Computed values

Zr$_{2}$Pd$_{2}$Ag$_{2}$InAl in P$\bar{4}$m2, #115 was studied in BEEF-vdW, where its near-Fermi-level density of states (DOS, window half-width ≈ 0.4 eV) equals 0.431 states/eV per atom.
Zinc substituting for aluminum (ZnAl) in W$_{3}$Al in Pm$\bar{3}$n, #223 (1 in 8) was studied in DFT (PBEsol), where its near-Fermi-level density of states (DOS, window half-width ≈ 0.4 eV) equals 0.371 states/eV per atom.